Computed values

| formula | system | functional | remark | result |
|---|---|---|---|---|
| amorphous In-Ga-Zn-O (In:Ga:Zn = 1:3:6) | 42 Zn atoms, undefected host, quenched structure no. 1 | HSE06 on r2SCAN geometries | such values missed their lab check; a learned potential made the glass | all-site mean magnitude of C_Q (eQV_zz/h) for ⁶⁷Zn 23.0 MHz; site-averaged magnitude of the ⁶⁷Zn NMR quadrupolar coupling C_Q (30 sites with 4 O in the first coordination shell) 22.6 MHz; site-averaged magnitude of the ⁶⁷Zn NMR quadrupolar coupling C_Q (10 sites with 5 O in the first coordination shell) 18.5 MHz |
| low-density a-InGaZnO4 model with ρ = 4.75 g·cm⁻³ | 24 Zn atoms, undefected host, quenched structure no. 1 | r2SCAN with semicore states | such values missed their lab check; a learned potential made the glass | all-site mean magnitude of C_Q (eQV_zz/h) for ⁶⁷Zn 30.8 MHz; site-averaged magnitude of the ⁶⁷Zn NMR quadrupolar coupling C_Q (4 sites with 3 O in the first coordination shell) 56.9 MHz; site-averaged magnitude of the ⁶⁷Zn NMR quadrupolar coupling C_Q (19 sites with 4 O in the first coordination shell) 25.9 MHz |
| amorphous In-Ga-Zn-O (In:Ga:Zn = 4:2:3) | 24 Zn atoms, undefected host, quenched structure no. 5 | r2SCAN with semicore states | such values missed their lab check; a learned potential made the glass | all-site mean magnitude of C_Q (eQV_zz/h) for ⁶⁷Zn 21.5 MHz; site-averaged magnitude of the ⁶⁷Zn NMR quadrupolar coupling C_Q (19 sites with 4 O in the first coordination shell) 21.9 MHz; site-averaged magnitude of the ⁶⁷Zn NMR quadrupolar coupling C_Q (5 sites with 5 O in the first coordination shell) 19.8 MHz |
| amorphous In-Ga-Zn-O (In:Ga:Zn = 5:1:3) | without defects | HSE06 on r2SCAN geometries | such values missed their lab check; a learned potential made the glass | mean size of the quadrupole coupling C_Q of ⁶⁷Zn (highest of 4 quenched samples) 22.5 MHz; scatter (1σ) of the mean size of the quadrupole coupling C_Q of ⁶⁷Zn (over 4 quenched samples) 1.1 MHz; mean size of the quadrupole coupling C_Q of ⁷¹Ga (mean over 4 quenched samples) 15.7 MHz; mean size of the quadrupole coupling C_Q of ⁷¹Ga (lowest of 4 quenched samples) 14.9 MHz; mean size of the quadrupole coupling C_Q of ⁷¹Ga (highest of 4 quenched samples) 17.5 MHz; scatter (1σ) of the mean size of the quadrupole coupling C_Q of ⁷¹Ga (over 4 quenched samples) 1.2 MHz |
| amorphous InZnO_x (In/Zn = 1/3) | 54 Zn atoms, undefected host, quenched structure no. 2 | r2SCAN | such values missed their lab check; a learned potential made the glass | all-site mean magnitude of C_Q (eQV_zz/h) for ⁶⁷Zn 19.7 MHz; site-averaged magnitude of the ⁶⁷Zn NMR quadrupolar coupling C_Q (38 sites with 4 O in the first coordination shell) 19.1 MHz; site-averaged magnitude of the ⁶⁷Zn NMR quadrupolar coupling C_Q (15 sites with 5 O in the first coordination shell) 19.3 MHz |
| amorphous In-Ga-Zn-O (In:Ga:Zn = 1:1:2) | 36 Zn atoms, undefected host, quenched structure no. 3 | LAK on r2SCAN geometries | such values missed their lab check; a learned potential made the glass | all-site mean magnitude of C_Q (eQV_zz/h) for ⁶⁷Zn 20.5 MHz; site-averaged magnitude of the ⁶⁷Zn NMR quadrupolar coupling C_Q (28 sites with 4 O in the first coordination shell) 20.8 MHz; site-averaged magnitude of the ⁶⁷Zn NMR quadrupolar coupling C_Q (7 sites with 5 O in the first coordination shell) 20.5 MHz |
| amorphous In-Ga-Zn-O (In:Ga:Zn = 1:2:1) | 18 Zn atoms, undefected host, quenched structure no. 2 | LAK on r2SCAN geometries | such values missed their lab check; a learned potential made the glass | all-site mean magnitude of C_Q (eQV_zz/h) for ⁶⁷Zn 22.0 MHz; site-averaged magnitude of the ⁶⁷Zn NMR quadrupolar coupling C_Q (11 sites with 4 O in the first coordination shell) 20.3 MHz; site-averaged magnitude of the ⁶⁷Zn NMR quadrupolar coupling C_Q (7 sites with 5 O in the first coordination shell) 24.7 MHz |
| amorphous In-Ga-Zn-O (In:Ga:Zn = 1:3:2) | without defects | LAK on r2SCAN geometries | such values missed their lab check; a learned potential made the glass | mean size of the quadrupole coupling C_Q of ⁶⁷Zn (highest of 6 quenched samples) 24.1 MHz; scatter (1σ) of the mean size of the quadrupole coupling C_Q of ⁶⁷Zn (over 6 quenched samples) 1.3 MHz; mean size of the quadrupole coupling C_Q of ⁷¹Ga (mean over 6 quenched samples) 16.1 MHz; mean size of the quadrupole coupling C_Q of ⁷¹Ga (lowest of 6 quenched samples) 14.4 MHz; mean size of the quadrupole coupling C_Q of ⁷¹Ga (highest of 6 quenched samples) 18.0 MHz; scatter (1σ) of the mean size of the quadrupole coupling C_Q of ⁷¹Ga (over 6 quenched samples) 1.3 MHz |
| amorphous In-Ga-Zn oxide (In:Ga:Zn = 2:2:1) | 14 Zn atoms, defect-free, quenched sample 7 | LAK on r2SCAN geometries | such values missed their lab check; a learned potential made the glass | all-site mean magnitude of C_Q (eQV_zz/h) for ⁶⁷Zn 20.9 MHz; site-averaged magnitude of the ⁶⁷Zn NMR quadrupolar coupling C_Q (11 sites with 4 O in the first coordination shell) 18.7 MHz |
| amorphous In-Ga-Zn-O (In:Ga:Zn = 1:1:4) | 48 Zn atoms, undefected host, quenched structure no. 2 | LAK on r2SCAN geometries | such values missed their lab check; a learned potential made the glass | all-site mean magnitude of C_Q (eQV_zz/h) for ⁶⁷Zn 20.8 MHz; site-averaged magnitude of the ⁶⁷Zn NMR quadrupolar coupling C_Q (42 sites with 4 O in the first coordination shell) 21.5 MHz; site-averaged magnitude of the ⁶⁷Zn NMR quadrupolar coupling C_Q (6 sites with 5 O in the first coordination shell) 16.3 MHz |